Computed values

Q: What does r2SCAN+rVV10 give for the band of the bend of CH bonded to two C and two Mo (mixed with the bend of CH bonded to two C and Mo; C-C stretch of CH bonded to two C and two Mo; the 6th highest in wavenumber of 7 such; 2 modes per cell) at the reacting site after the step RuCp2 → Ru(C5H5)* + C5H5* on bare Mo(110) (1.1 nm² cell) (remark: not checked against measurements; the product may have lower forms)?
A: The infrared band strength per cell for out-of-plane polarisation is 0.2 km/mol.

Task: estimate the r2SCAN+rVV10 result for the reaction O-H* + ZnMe2 → O-ZnMe* + CH4 (first ligand exchange) on hydroxylated monoclinic HfO2(-111), with 2.3 terminal OH and 2.3 bridging OH per nm² (1.31 nm² cell) (remark: the reference surface relaxed to a lower form).
Answer: TS bond length of the new H-C bond 1.39 angstrom, TS bond length of the new Zn-O bond 2.85 angstrom, TS bond length of the scissile O-H bond 1.27 angstrom, TS bond length of the scissile Zn-C bond 2.13 angstrom and lower bound on the magnitude of the TS imaginary frequency 1165 cm⁻¹

Task: estimate the rev-vdW-DF2 result for the S adsorbate on a stepped Ru(10-15) slab (1.0 S atoms/nm², most stable site).
Answer: maximum relaxation distance of any host atom 0.04 angstrom and elastic energy of the host crystal 0.07 eV

Task: estimate the RPBE//rev-vdW-DF2 result for the TiSi2(131) surface step CH3CH2CH2(ad) → CH3CHCH2(ad) + H(ad) (Strukturbericht C54, Si/Ti-terminated, cell edges a < b < c).
Answer: forward activation barrier from the adsorbed reactant 0.68 eV

Q: What does transition-state theory on r2SCAN+rVV10 give for the etch step CH3F(g) → CH3 (on 1 As) + F (on 1 In) (CH3F breaking its C-F bond) on bare InAs(110) (1.57 nm² cell) (remark: not checked against measurements)?
A: The common logarithm of the rate in s⁻¹ per empty site for crossing the barrier from the gas at 1 Torr and 25 °C is -2.2, the common logarithm of the rate in s⁻¹ per empty site for crossing the barrier from the gas at 1 Torr and 250 °C is -0.5, the common logarithm of the rate in s⁻¹ per empty site for crossing the barrier from the gas at 1 Torr and 600 °C is 0.7, the log10 of the rate constant in s⁻¹ for reaction from the adsorbed state at 25 °C is 0.2, the log10 of the rate constant in s⁻¹ for reaction from the adsorbed state at 250 °C is 4.8 and the log10 of the rate constant in s⁻¹ for reaction from the adsorbed state at 600 °C is 7.3.

Q: What does G0W0@ωB97X-D3(BJ)//ωB97X-D3(BJ) give for gaseous GaMe2(hfac) (name: (hexafluoroacetylacetonato)dimethylgallium) (remark: not checked against measurements)?
A: The IE of occupied level 14, numbered from the top with degenerate levels merged is 17.2 eV, the IE of occupied level 15, numbered from the top with degenerate levels merged is 17.6 eV, the IE of occupied level 16, numbered from the top with degenerate levels merged is 18.9 eV, the IE of occupied level 17, numbered from the top with degenerate levels merged is 19.0 eV, the IE of occupied level 18, numbered from the top with degenerate levels merged is 20.7 eV and the IE of occupied level 19, numbered from the top with degenerate levels merged is 21.3 eV.

Task: estimate the harmonic transition-state theory on rev-vdW-DF2 result for the reaction TaHCp2* → TaCp2* + H* on N-terminated ε-TaN(10-11) (remark: this method missed its lab check on barriers; an adsorbate's ring lies on the surface, and has nearly left its metal).
Answer: base-10 logarithm of the forward reaction rate constant in s⁻¹ at 200 °C 8.8, base-10 logarithm of the forward reaction rate constant in s⁻¹ at 300 °C 9.6 and base-10 logarithm of the forward reaction rate constant in s⁻¹ at 400 °C 10.2

Task: estimate the rev-vdW-DF2//r2SCAN+rVV10 result for the etch step (*O)3SiF + HF(g) + H2O(g) → (*O)2SiF2 + *OH + H2O(g) (HF breaking the Si-O back bond, with H2O as the proton's relay; biaxially strained by +2%) on α-cristobalite SiO2(101) at a single-silanol coverage of 4.9 groups/nm² (1.70 nm² cell) (remark: not checked against measurements; a better way to the gas may need less).
Answer: desorption energy of the gas-phase product 0.56 eV

Q: What does r2SCAN give for an In atom (neighbours O at 2.07, 2.15, 2.18, 2.19, 2.22 and 2.24 Å; nearest metal Zn at 3.02 Å; 3.31 Å from the defect) at an O vacancy with one H 4.1 Å away (charge 0; as H on metal; the missing O was bonded to 1 In, 1 Ga and 1 Zn; the metals nearest to the vacant site are In at 2.2 Å, Zn at 2.3 Å, In at 2.5 Å, Zn at 2.5 Å and Zn at 3.2 Å) in melt-quenched amorphous InGaZnO4 (quench rate 3 K/ps) (remark: a learned potential made the glass; the structure isn't a minimum in HSE06; it may ionize in a larger cell; this form is never the stable one in HSE06)?
A: The l = 0 component of the spin population in the atom's PAW augmentation sphere is 0.005 electrons, the p component of the local spin magnetization in the PAW sphere is 0.002 electrons and the spin-up minus spin-down d occupation in the atom's PAW sphere is 0.000 electrons.

Task: estimate the r2SCAN result for Ta at the coincidence interface of Rh(111) with Ta-terminated WC-type TaN(0001) (substituting on the most open Rh site, one solute atom per 1.00 nm², matched at 16:13 surface cells, rotated by 13.9°, TaN strained by 1.5% and 1.5%) (remark: not checked against measurements; an idealized interface, with no sites tried inside the TaN).
Answer: E_seg vs. substitutional solute in bulk Rh (E_seg < 0: segregation favored) 1.39 eV

Q: What does HSE06 give for Li on Ga's site in beta-Ga2O3 in C2/m (charge +1, spin 3/2, on the Ga site with 4 O at a mean 1.84 Å, about Cs symmetry, nucleus: Ga with 4 O at 1.82 to 1.89 Å, 3.54 Å from the atom with the most spin, mean of 2 alike) (remark: the ground state is unsure; the isotropic part lacks core polarization)?
A: The isotropic hf interaction constant a of ⁶⁹Ga is -25.9 MHz and the Ga-69 dipolar hyperfine constant A_dip (A∥ = A_iso + 2A_dip) is 0.41 MHz.

Task: estimate the PBEsol result for polar orthorhombic (Pca21) Hf0.5Zr0.5O2 with Ge on 6.25% of the cation sites and Ce on 6.25% of the cation sites (stress-free, one quasi-random Hf14Zr14Ge2Ce2O64 cell, single domain, axis 1 the long one and 3 along the polarization as counted from fluorite) (remark: not checked against measurements).
Answer: thin-film piezoelectric coefficient d33,f along c, substrate-clamped -4.96 pm/V

Q: What does r2SCAN+rVV10 give for β-Si3N4(0001) (6.0 NH2/nm², 6.0 NH/nm²) after uptake of 5.3 HF/nm² (1.50 nm² cell)?
A: The vacuum potential energy step change from the unmodified surface, relative to the deep-slab potential is 0.46 eV.

Task: estimate the r2SCAN ΔSCF on r2SCAN+rVV10 geometries result for a surface W atom (bonded to H, O and 10 W, and to S of the adsorbate; 1.1 Å below the adsorbate-free surface's top heavy atom) beside the adsorbed product of the step H2S → SH* + H* (H2S dissociates at a bond to H) on 0.5 ML O(3-fold hollow)/W(110)-(2×1) (coverage 0.88 per nm²) (remark: its lab check passed, but had no case like this; the product may have lower forms).
Answer: W 4f7/2 core-level binding energy relative to EF (calibrated against one experimental peak) 31.71 eV, W 4f7/2 BE shift from the substrate signal 0.32 eV, ΔBE_initial(W 4f7/2) vs. substrate peak 0.46 eV and final-state component of the W 4f7/2 CLS (referenced to the substrate line) -0.14 eV

Q: What does HSE06 give for an Y–Nb defect pair (Y_Zr–Nb_Zr) in monoclinic zirconium oxide (charge +1, spin 1/2, about C1 symmetry, nucleus: Nb with 7 O at 1.89 to 2.28 Å, part of the defect, 3.69 Å from the atom with the most spin) (remark: transition-metal guests' couplings missed their lab check)?
A: The ⁹³Nb isotropic hyperfine coupling constant is -1.90 MHz and the anisotropic hyperfine constant b of ⁹³Nb (A∥ = a + 2b) is 0.39 MHz.

Task: estimate the r2SCAN with a full core hole result for an O atom (of a hydroxyl; neighbours In at 2.16 Å (which has 6 O), In at 2.45 Å (6 O); H at 0.970 Å; 0.97 Å from the defect) at interstitial H (charge +1; as a hydroxyl; nearest metals In at 2.5 Å, In at 2.7 Å, Ga at 3.0 Å, In at 3.2 Å and In at 3.3 Å) in amorphous oxide with a metal composition of In:Ga:Zn = 1:4:1 (remark: such values missed their lab check; a learned potential made the glass).
Answer: change in oxygen K-edge X-ray absorption onset energy from that of the same atom without the defect 1.65 eV and O K-edge XAS spectral centroid relative to that of the same atom in the absence of the defect 0.29 eV

Q: What does ωB97M-V//ωB97X-D3(BJ) give for the gas-phase dissociation of the weakly bound complex GeCl2(CO)⁻ into GeCl(CO) and Cl⁻ (remark: not checked against measurements)?
A: The ΔE_diss(0 K) is 1.68 eV.

Q: What does rev-vdW-DF2 give for Al(CH3CH(CH2)CH3)F2* → AlF2* + CH3CH(CH2)CH3* on RuAl(110) (mixed Al/Ru termination) (remark: this method missed its lab check)?
A: The forward activation barrier from the adsorbed reactant is 0.11 eV and the transition-state level on the energy profile, with the gas-phase reactant as zero is -1.79 eV.

Q: What does HSE06-D3(BJ)//r2SCAN+rVV10 give for the reaction Zr(THF)2* + 4 F* → Zr vacancy + ZrF4(THF)2(g) at a top Zr atom (originally bonded to 6 F; already out on the surface, 6.4 Å from its lattice site) on fluorinated (-111) surface of monoclinic ZrO2 with 18.0 F atoms per nm² (in a rebuilt form of the surface, 1.33 nm² cell) (remark: not checked against measurements; the last uptake includes an O atom's return to its site; the surface has many rebuilt forms, and lower ones may exist; the surface is metastable, as it has a lower form)?
A: The etch product desorption energy is 3.86 eV.

Q: What does r2SCAN give for an O–Au defect pair (O_i–Au_Si) in diamond cubic silicon (net spin 0 μB at charge +1 and 1 μB at charge 0) (remark: such values missed their lab check)?
A: The PL band width W(0 K) for electron capture by the +1 state is 0.09 eV.

Task: estimate the HSE06 on r2SCAN geometries result for a Ga atom (bonded to 4 O; 3.95 Å from the defect) at interstitial H (charge +1; as a hydroxyl; nearest metals Ga at 2.4 Å, In at 2.6 Å, In at 2.7 Å, In at 3.4 Å and In at 3.6 Å) in amorphous InGaO_x (In/Ga = 3/1) (remark: such values missed their lab check; a learned potential made the glass; the sign means little, as η is near 1).
Answer: C_Q(⁷¹Ga) -19.9 MHz

Task: estimate the DD-PBE0 on HSE06 geometries result for a substitutional Mg impurity at the Si site in zinc-blende silicon carbide (3C polytype, charge -1, spin 1/2, about C3v symmetry, nucleus: Si with 4 C at 1.88 to 1.89 Å, 4.59 Å from the atom with the most spin, mean of 3 alike) (remark: the isotropic part lacks core polarization).
Answer: isotropic HFCC of ²⁹Si -2.11 MHz and axial spin-dipolar term b of the ²⁹Si A-tensor (A∥ = a_iso + 2b) -1.30 MHz

Task: estimate the rev-vdW-DF2 result for monolayer boron phosphide on a polar monolayer of α-In2Se3-type Ga2Se3 (2×2 on √3×√3 cells, rotated by 30°, the polar layer strained to fit, as the polar layer's dipole switches from away from boron phosphide to toward it) (remark: not checked against measurements; sensitive to the choice of valence shells).
Answer: area-normalised change in total energy 0.95 meV/Å^2

Task: estimate the rev-vdW-DF2 result for the reaction CH3C(O)2CHC(CH)O* + O* → CH3C(O)2CHC(C)O* + OH* on Rh(100).
Answer: d(C–H) at the transition state for the bond being cleaved 1.37 angstrom, TS H···O distance (bond formation) 1.30 angstrom, magnitude of the imaginary frequency at the transition state in the rigid-slab approximation 1596 cm⁻¹, q_ads(TS), net Bader charge -1.94 e and ΔE_ZPE‡ for the forward reaction -0.11 eV